Relaxed structures from a DFT study of As on Si's site at the 90° Shockley partial in Si (Fd-3m)

They can include metastable forms and reference structures, such as a clean host or a free molecule. Learned potentials proposed many of the starting structures, and made any amorphous part.

The defect in the dipole's cell (AsSi575, charge +1), relaxed in r2SCAN:
576
Lattice="18.8433 -18.9121 -0.0004 21.0148 18.9121 -0.0003 0 0 15.3992" pbc="T T T"
Si 23.082 -12.99 0.046
Si 18.672 -12.199 0.043
Si 25.255 -12.158 0.037
Si 11.93 -9.843 0.036
Si 18.638 -9.839 -0.001
Si 14.17 -9.044 0.002
Si 30.721 5.807 0.049
Si 26.255 9.06 0.002
Si 21.785 9.853 -0.001
Si 28.494 9.861 0.036
Si 15.172 12.167 0.036
Si 21.754 12.213 0.043
Si 17.344 13 0.046
Si 21.007 -16.15 0.107
Si 16.558 -15.344 0.097
Si 16.457 -12.985 0.052
Si 7.474 -6.652 0.056
Si 9.705 -5.785 0.05
Si 9.694 -3.369 0.071
Si 31.784 -2.906 0.131
Si 5.066 -2.747 0.113
Si 35.361 2.765 0.111
Si 8.646 2.898 0.13
Si 30.739 3.391 0.068
Si 4.34 3.569 0.105
Si 32.953 6.671 0.054
Si 23.969 13 0.052
Si 17.245 15.352 0.105
Si 23.87 15.36 0.098
Si 19.42 16.163 0.107
Si 37.949 -0.391 0.197
Si 2.48 0.405 0.2
Si 4.737 -0.391 0.266
Si 35.694 0.41 0.261
Si 31.431 -0.619 0.519
Si 9.089 0.62 0.535
Si 11.359 0.629 1.424
As 29.069 -0.621 1.461
Si 15.742 -0.394 1.688
Si 22.409 -0.385 1.749
Si 24.67 0.414 1.686
Si 26.371 -5.928 1.842
Si 26.404 -3.585 1.802
Si 13.147 -3.471 1.824
Si 19.896 -3.54 1.824
Si 28.635 -2.958 1.784
Si 15.447 -2.739 1.817
Si 22.132 -2.734 1.813
Si 18.005 0.397 1.75
Si 18.284 2.746 1.813
Si 24.969 2.757 1.817
Si 11.775 2.911 1.784
Si 27.268 3.49 1.821
Si 13.99 3.596 1.801
Si 20.519 3.553 1.824
Si 14.053 5.935 1.841
Si 15.294 -9.834 1.932
Si 21.946 -9.842 1.918
Si 28.519 -9.798 1.864
Si 17.526 -9.052 1.919
Si 24.143 -9.037 1.907
Si 30.741 -6.79 1.861
Si 17.558 -6.689 1.875
Si 24.161 -6.692 1.864
Si 13.084 -5.851 1.881
Si 19.791 -5.899 1.866
Si 20.629 5.912 1.865
Si 27.339 5.871 1.881
Si 16.258 6.703 1.864
Si 22.862 6.704 1.875
Si 9.685 6.797 1.859
Si 16.282 9.047 1.906
Si 22.897 9.066 1.919
Si 11.903 9.805 1.864
Si 25.129 9.849 1.932
Si 18.477 9.854 1.918
Si 17.696 -16.139 2.03
Si 19.893 -15.347 2.024
Si 13.093 -13.009 1.986
Si 19.786 -12.991 1.974
Si 15.321 -12.204 1.971
Si 21.984 -12.197 1.965
Si 10.814 -9.021 1.962
Si 10.826 -6.616 1.963
Si 32.92 -5.988 1.968
Si 6.317 -5.884 1.986
Si 32.865 -3.657 2.049
Si 6.244 -3.512 2.025
Si 34.991 -2.758 2.038
Si 8.464 -2.647 2.032
Si 31.965 2.674 2.031
Si 5.437 2.769 2.041
Si 34.188 3.532 2.024
Si 7.566 3.661 2.042
Si 7.506 5.992 1.968
Si 29.597 6.634 1.963
Si 29.61 9.039 1.962
Si 18.442 12.208 1.965
Si 25.106 12.22 1.971
Si 20.639 13.004 1.974
Si 20.534 15.36 2.024
Si 22.731 16.153 2.031
Si 1.41 -0.399 2.118
Si 39.016 0.413 2.117
Si 34.626 -0.411 2.204
Si 5.804 0.423 2.214
Si 8.084 -0.31 2.395
Si 32.346 0.34 2.404
Si 12.373 -0.303 3.418
Si 27.988 0.332 3.509
Si 25.711 -0.405 3.596
Si 14.667 0.407 3.589
Si 16.549 -3.537 3.749
Si 23.19 -3.534 3.744
Si 18.811 -2.749 3.746
Si 25.412 -2.747 3.729
Si 12.024 -2.644 3.741
Si 19.08 -0.398 3.681
Si 21.336 0.412 3.682
Si 28.402 2.673 3.735
Si 14.997 2.75 3.717
Si 21.606 2.763 3.745
Si 17.219 3.541 3.741
Si 23.866 3.553 3.749
Si 10.772 3.758 3.734
Si 18.637 -9.84 3.849
Si 25.224 -9.824 3.837
Si 27.421 -9.051 3.791
Si 20.852 -9.049 3.838
Si 14.197 -6.664 3.81
Si 20.88 -6.691 3.795
Si 27.423 -6.73 3.773
Si 29.642 -6.056 3.77
Si 16.451 -5.9 3.795
Si 23.095 -5.889 3.786
Si 29.658 -3.746 3.751
Si 17.323 5.897 3.784
Si 23.969 5.915 3.795
Si 10.779 6.063 3.772
Si 12.998 6.739 3.771
Si 19.537 6.701 3.795
Si 26.223 6.68 3.81
Si 13.002 9.059 3.791
Si 19.571 9.059 3.838
Si 15.199 9.833 3.836
Si 21.785 9.853 3.849
Si 16.557 -15.345 3.947
Si 16.456 -12.986 3.902
Si 23.082 -12.991 3.896
Si 18.671 -12.2 3.893
Si 25.255 -12.158 3.887
Si 11.929 -9.844 3.886
Si 14.169 -9.045 3.852
Si 7.474 -6.652 3.905
Si 9.705 -5.785 3.9
Si 9.694 -3.369 3.921
Si 30.735 3.386 3.922
Si 30.718 5.804 3.9
Si 32.951 6.668 3.905
Si 26.255 9.061 3.852
Si 28.494 9.861 3.886
Si 15.172 12.166 3.889
Si 21.754 12.213 3.893
Si 17.343 13.002 3.896
Si 23.969 13 3.902
Si 23.87 15.359 3.948
Si 21.006 -16.15 3.957
Si 31.784 -2.885 3.98
Si 5.066 -2.747 3.963
Si 37.943 -0.393 4.046
Si 2.48 0.405 4.049
Si 35.36 2.762 3.962
Si 8.646 2.898 3.979
Si 4.339 3.569 3.955
Si 17.243 15.354 3.955
Si 19.419 16.163 3.956
Si 4.737 -0.391 4.115
Si 35.684 0.405 4.113
Si 31.341 -0.608 4.384
Si 9.089 0.619 4.385
Si 29.079 -0.631 5.296
Si 11.359 0.629 5.274
Si 15.743 -0.394 5.538
Si 28.641 -2.908 5.645
Si 22.405 -0.386 5.603
Si 18.005 0.397 5.6
Si 24.664 0.413 5.555
Si 11.775 2.911 5.633
Si 28.519 -9.798 5.714
Si 30.738 -6.787 5.709
Si 17.557 -6.69 5.725
Si 24.161 -6.695 5.715
Si 13.084 -5.851 5.73
Si 19.79 -5.9 5.716
Si 26.367 -5.928 5.694
Si 26.426 -3.59 5.658
Si 13.147 -3.471 5.674
Si 19.895 -3.541 5.675
Si 15.448 -2.739 5.668
Si 22.131 -2.735 5.666
Si 18.284 2.746 5.663
Si 24.968 2.756 5.668
Si 27.269 3.483 5.678
Si 13.99 3.596 5.651
Si 20.52 3.553 5.675
Si 14.053 5.935 5.691
Si 20.629 5.912 5.715
Si 27.339 5.867 5.728
Si 16.258 6.703 5.714
Si 22.862 6.703 5.726
Si 9.685 6.798 5.709
Si 11.902 9.808 5.712
Si 13.092 -13.012 5.836
Si 19.785 -12.992 5.824
Si 15.319 -12.206 5.821
Si 21.983 -12.198 5.815
Si 15.294 -9.835 5.782
Si 21.945 -9.844 5.768
Si 17.526 -9.053 5.769
Si 10.814 -9.022 5.812
Si 24.141 -9.039 5.757
Si 10.826 -6.617 5.813
Si 32.917 -5.983 5.817
Si 6.317 -5.884 5.836
Si 7.506 5.992 5.818
Si 29.596 6.633 5.813
Si 16.282 9.047 5.757
Si 29.609 9.038 5.812
Si 22.897 9.066 5.769
Si 25.129 9.849 5.782
Si 18.477 9.854 5.768
Si 18.442 12.209 5.815
Si 25.106 12.22 5.821
Si 20.639 13.004 5.824
Si 17.695 -16.14 5.88
Si 19.892 -15.347 5.873
Si 32.86 -3.652 5.894
Si 6.243 -3.512 5.875
Si 34.988 -2.757 5.89
Si 8.464 -2.647 5.882
Si 31.962 2.663 5.884
Si 5.437 2.769 5.89
Si 34.183 3.528 5.873
Si 7.566 3.661 5.892
Si 20.533 15.36 5.874
Si 22.73 16.153 5.88
Si 1.408 -0.399 5.966
Si 39.014 0.412 5.965
Si 34.62 -0.411 6.063
Si 5.804 0.423 6.064
Si 8.084 -0.31 6.245
Si 32.341 0.326 6.245
Si 12.374 -0.303 7.269
Si 28.042 0.32 7.28
Si 25.75 -0.398 7.444
Si 14.668 0.407 7.439
Si 19.08 -0.398 7.532
Si 21.334 0.412 7.535
Si 27.42 -9.052 7.641
Si 20.882 -6.69 7.645
Si 27.424 -6.732 7.622
Si 29.643 -6.057 7.623
Si 16.451 -5.9 7.645
Si 23.096 -5.887 7.635
Si 29.653 -3.753 7.591
Si 16.549 -3.537 7.599
Si 23.197 -3.531 7.593
Si 18.811 -2.749 7.596
Si 25.419 -2.74 7.572
Si 12.024 -2.644 7.591
Si 28.401 2.66 7.591
Si 14.997 2.75 7.567
Si 21.606 2.762 7.596
Si 17.219 3.54 7.592
Si 23.867 3.553 7.601
Si 10.772 3.758 7.584
Si 17.323 5.897 7.634
Si 23.969 5.915 7.645
Si 10.779 6.063 7.622
Si 12.997 6.74 7.62
Si 19.538 6.701 7.645
Si 13.001 9.061 7.64
Si 23.081 -12.992 7.746
Si 18.671 -12.2 7.743
Si 25.254 -12.159 7.737
Si 11.93 -9.844 7.736
Si 18.637 -9.84 7.699
Si 25.224 -9.826 7.686
Si 14.169 -9.045 7.702
Si 20.852 -9.048 7.688
Si 14.197 -6.664 7.66
Si 9.705 -5.785 7.75
Si 30.719 5.802 7.749
Si 26.224 6.677 7.66
Si 19.571 9.059 7.688
Si 26.255 9.059 7.701
Si 15.198 9.834 7.686
Si 21.785 9.853 7.699
Si 28.494 9.861 7.736
Si 15.17 12.167 7.736
Si 21.753 12.213 7.743
Si 17.342 13.002 7.746
Si 21.006 -16.151 7.806
Si 16.556 -15.345 7.797
Si 16.456 -12.986 7.752
Si 7.474 -6.652 7.755
Si 9.694 -3.369 7.77
Si 31.777 -2.886 7.829
Si 5.065 -2.747 7.813
Si 35.36 2.761 7.811
Si 8.646 2.898 7.829
Si 30.73 3.386 7.769
Si 4.339 3.568 7.804
Si 32.95 6.669 7.754
Si 23.968 12.999 7.752
Si 17.243 15.354 7.804
Si 23.869 15.359 7.798
Si 19.419 16.163 7.806
Si 37.945 -0.392 7.897
Si 2.478 0.404 7.899
Si 4.736 -0.391 7.965
Si 35.689 0.406 7.962
Si 31.333 -0.609 8.231
Si 9.089 0.62 8.235
Si 29.066 -0.62 9.129
Si 11.359 0.629 9.123
Si 15.744 -0.394 9.389
Si 24.675 0.409 9.391
Si 26.367 -5.926 9.541
Si 26.43 -3.588 9.501
Si 13.147 -3.471 9.524
Si 19.897 -3.54 9.525
Si 28.643 -2.9 9.484
Si 15.448 -2.739 9.518
Si 22.133 -2.734 9.514
Si 22.413 -0.385 9.451
Si 18.007 0.397 9.452
Si 18.285 2.746 9.513
Si 24.973 2.753 9.517
Si 11.775 2.911 9.483
Si 27.272 3.487 9.522
Si 13.989 3.598 9.5
Si 20.52 3.553 9.525
Si 14.052 5.936 9.541
Si 15.294 -9.835 9.631
Si 21.945 -9.844 9.617
Si 28.519 -9.799 9.563
Si 17.526 -9.052 9.618
Si 24.141 -9.038 9.606
Si 30.739 -6.79 9.559
Si 17.558 -6.69 9.575
Si 24.162 -6.695 9.564
Si 13.084 -5.851 9.58
Si 19.791 -5.899 9.565
Si 20.63 5.911 9.565
Si 27.339 5.867 9.58
Si 16.258 6.704 9.564
Si 22.863 6.703 9.576
Si 9.685 6.797 9.559
Si 16.281 9.048 9.606
Si 22.898 9.066 9.619
Si 11.903 9.806 9.564
Si 25.13 9.847 9.632
Si 18.477 9.855 9.617
Si 17.695 -16.14 9.729
Si 19.892 -15.347 9.723
Si 13.092 -13.011 9.685
Si 19.785 -12.992 9.674
Si 15.319 -12.205 9.671
Si 21.983 -12.198 9.664
Si 10.814 -9.021 9.661
Si 10.826 -6.617 9.663
Si 32.917 -5.984 9.666
Si 6.317 -5.884 9.685
Si 32.861 -3.653 9.737
Si 6.243 -3.512 9.724
Si 34.988 -2.758 9.738
Si 8.464 -2.647 9.732
Si 31.961 2.664 9.729
Si 5.437 2.769 9.74
Si 34.182 3.529 9.722
Si 7.566 3.66 9.742
Si 7.506 5.992 9.668
Si 29.596 6.634 9.661
Si 29.61 9.039 9.661
Si 18.441 12.209 9.664
Si 25.106 12.219 9.671
Si 20.638 13.004 9.674
Si 20.533 15.36 9.723
Si 22.73 16.153 9.731
Si 1.409 -0.399 9.818
Si 39.015 0.412 9.816
Si 34.622 -0.411 9.909
Si 5.803 0.422 9.913
Si 8.084 -0.31 10.094
Si 32.343 0.328 10.083
Si 12.373 -0.303 11.118
Si 28.045 0.321 11.122
Si 25.754 -0.396 11.289
Si 14.667 0.407 11.289
Si 29.652 -3.751 11.43
Si 16.55 -3.537 11.448
Si 23.199 -3.53 11.441
Si 18.811 -2.749 11.445
Si 25.42 -2.738 11.415
Si 12.024 -2.644 11.441
Si 19.084 -0.398 11.383
Si 21.341 0.411 11.384
Si 28.401 2.661 11.438
Si 14.996 2.751 11.417
Si 21.608 2.762 11.446
Si 17.219 3.541 11.441
Si 23.87 3.551 11.447
Si 10.772 3.758 11.434
Si 18.637 -9.84 11.548
Si 25.224 -9.825 11.535
Si 27.421 -9.052 11.49
Si 20.852 -9.048 11.537
Si 14.197 -6.664 11.509
Si 20.882 -6.689 11.495
Si 27.424 -6.732 11.469
Si 29.642 -6.056 11.471
Si 16.452 -5.899 11.495
Si 23.097 -5.886 11.483
Si 17.323 5.897 11.483
Si 23.971 5.914 11.495
Si 10.778 6.063 11.472
Si 12.997 6.74 11.471
Si 19.537 6.701 11.495
Si 26.226 6.675 11.511
Si 13.001 9.06 11.491
Si 19.571 9.059 11.537
Si 15.198 9.834 11.536
Si 21.785 9.853 11.548
Si 16.558 -15.345 11.646
Si 16.456 -12.986 11.601
Si 23.082 -12.991 11.596
Si 18.672 -12.2 11.592
Si 25.254 -12.159 11.586
Si 11.93 -9.844 11.585
Si 14.169 -9.044 11.552
Si 7.474 -6.652 11.605
Si 9.705 -5.785 11.6
Si 9.694 -3.369 11.62
Si 30.729 3.389 11.615
Si 30.72 5.804 11.598
Si 32.951 6.67 11.603
Si 26.256 9.058 11.553
Si 28.494 9.861 11.585
Si 15.171 12.168 11.585
Si 21.754 12.213 11.592
Si 17.342 13.002 11.596
Si 23.969 12.999 11.602
Si 23.87 15.359 11.647
Si 21.006 -16.151 11.656
Si 31.777 -2.89 11.672
Si 5.066 -2.747 11.663
Si 37.947 -0.392 11.748
Si 2.48 0.404 11.748
Si 35.361 2.762 11.659
Si 8.646 2.898 11.679
Si 4.339 3.569 11.654
Si 17.242 15.354 11.652
Si 19.418 16.163 11.657
Si 4.737 -0.391 11.815
Si 35.689 0.407 11.807
Si 31.341 -0.612 12.068
Si 9.088 0.62 12.085
Si 29.076 -0.626 12.968
Si 11.359 0.629 12.973
Si 15.743 -0.394 13.238
Si 24.683 0.41 13.238
Si 26.427 -3.591 13.345
Si 28.64 -2.903 13.324
Si 22.418 -0.385 13.304
Si 18.005 0.397 13.3
Si 11.775 2.911 13.333
Si 28.519 -9.798 13.413
Si 30.738 -6.787 13.407
Si 17.558 -6.689 13.425
Si 24.161 -6.695 13.413
Si 13.084 -5.851 13.43
Si 19.791 -5.899 13.415
Si 26.367 -5.928 13.388
Si 13.147 -3.471 13.374
Si 19.897 -3.54 13.374
Si 15.448 -2.739 13.367
Si 22.133 -2.733 13.361
Si 18.284 2.746 13.362
Si 24.972 2.754 13.367
Si 27.274 3.481 13.371
Si 13.989 3.596 13.35
Si 20.52 3.553 13.373
Si 14.053 5.935 13.391
Si 20.629 5.912 13.415
Si 27.341 5.864 13.433
Si 16.258 6.704 13.413
Si 22.862 6.703 13.425
Si 9.685 6.798 13.409
Si 11.902 9.808 13.415
Si 13.094 -13.009 13.534
Si 19.786 -12.992 13.523
Si 15.321 -12.204 13.52
Si 21.983 -12.198 13.514
Si 15.294 -9.834 13.481
Si 21.945 -9.844 13.467
Si 17.526 -9.052 13.468
Si 10.814 -9.021 13.511
Si 24.141 -9.038 13.456
Si 10.826 -6.617 13.512
Si 32.918 -5.986 13.517
Si 6.317 -5.884 13.535
Si 7.506 5.992 13.518
Si 29.597 6.634 13.511
Si 16.282 9.047 13.456
Si 29.61 9.039 13.511
Si 22.897 9.066 13.468
Si 25.129 9.849 13.481
Si 18.477 9.854 13.467
Si 18.442 12.208 13.514
Si 25.106 12.22 13.521
Si 20.639 13.004 13.524
Si 17.695 -16.139 13.579
Si 19.893 -15.347 13.573
Si 32.861 -3.653 13.581
Si 6.244 -3.512 13.574
Si 34.99 -2.76 13.59
Si 8.464 -2.647 13.582
Si 31.964 2.675 13.574
Si 5.437 2.769 13.59
Si 34.187 3.532 13.571
Si 7.566 3.661 13.592
Si 20.534 15.36 13.573
Si 22.731 16.153 13.58
Si 1.411 -0.399 13.667
Si 39.018 0.413 13.665
Si 34.634 -0.414 13.762
Si 5.804 0.423 13.764
Si 8.084 -0.31 13.944
Si 32.354 0.34 13.909
Si 28.041 0.332 14.947
Si 12.373 -0.303 14.968
Si 25.75 -0.403 15.144
Si 14.667 0.407 15.138
Si 19.08 -0.398 15.231
Si 21.336 0.412 15.23
Si 27.422 -9.05 15.34
Si 20.882 -6.689 15.345
Si 27.424 -6.728 15.318
Si 29.646 -6.057 15.325
Si 16.452 -5.9 15.345
Si 23.097 -5.887 15.333
Si 29.649 -3.748 15.269
Si 16.549 -3.537 15.298
Si 23.193 -3.531 15.29
Si 18.811 -2.749 15.295
Si 25.417 -2.744 15.259
Si 12.024 -2.644 15.291
Si 28.409 2.669 15.296
Si 14.997 2.75 15.267
Si 21.606 2.763 15.295
Si 17.219 3.541 15.291
Si 23.867 3.553 15.296
Si 10.772 3.758 15.284
Si 17.323 5.897 15.333
Si 23.969 5.915 15.345
Si 10.779 6.063 15.322
Si 12.998 6.739 15.32
Si 19.537 6.701 15.344
Si 13.002 9.059 15.34
Si 25.225 -9.824 15.385
Si 20.853 -9.048 15.387
Si 14.197 -6.664 15.359
Si 26.224 6.679 15.359
Si 19.571 9.059 15.387
Si 15.199 9.833 15.385
